Q: What does r2SCAN meta-GGA give for anticotunnite Mg2Si(001) surface (16.0 Å thick)?
A: The specific surface energy is 0.81 J/m².